Computed values

Al1 Ca1 O5 V1 in C2/c, No. 15
functional: r2SCAN+rVV10
magnetic moment per atom: 0.00 Bohr magnetons per atom

Ge3 La1 V1 in P6₃/mmc, No. 194
functional: r2SCAN+rVV10
net transport spin polarization along the majority-spin direction: 0.0 %
square root of the Fermi-surface average of v_F²: 1.92 10⁵ m/s
smallest principal value of the plasma frequency tensor: 0.64 eV
resistivity × mean free path (ρλ): 202.2 10⁻¹⁶ Ω m²
best-axis resistivity scaling figure of merit ρ0 × λ: 176.6 10⁻¹⁶ Ω m²
ρλ figure of merit along the least favorable axis: 284.5 10⁻¹⁶ Ω m²

La2(CN2)NCl in Cmmm
functional: Boltzmann equation in r2SCAN
BTE-calculated mean phonon thermal conductivity κph at 300 K using the r²SCAN functional: 3.72 W/(m K)
ratio of maximum to minimum directional lattice thermal conductivity at 300 K from the Boltzmann transport equation with the r2SCAN functional: 2.50
smallest principal value of the lattice thermal conductivity tensor at 300 K from the Boltzmann transport equation with r²SCAN: 2.42 W/(m K)

Pt1 Y2 in Pnma, No. 62
functional: DFT-r2SCAN
volumetric mass density: 8.20 g/cm^3
energy above the convex hull of competing phases: -18 meV atom⁻¹
cohesive energy Ec: 5.64 eV per atom
DOS at EF: 0.93 per eV per atom

Al1 In3 S1 Se5 in Pm, No. 6
functional: GW (G0W0@r2SCAN)
calculated band gap: 1.63 eV

Li2BeSi in P63/mmc
functional: DFT-PBEsol
lowest principal resistivity ρ_min at 300 K (phonon scattering only): 14.46 μΩ cm
ratio of the resistivity along the least conductive direction to that along the most conductive: 3.99
Ziman resistivity ρe-ph at T = 77 K: 1.13 μΩ cm
phonon-limited (1/ρ)(dρ/dT) at T = 300 K: 0.481 % per K
Drude transport lifetime τtr at T = 300 K: 29.8 fs
PBEsol plasma energy: 2.92 eV

Te4 Ti1 Zr4 in I4/m, No. 87
functional: DFT (LDA)
magnetic moment per atom: 0.00 Bohr magnetons per atom

Ba2 F2 Ge1 S3 in Pnma, No. 62
functional: DFT-HSE06
calculated min. direct gap: 4.02 eV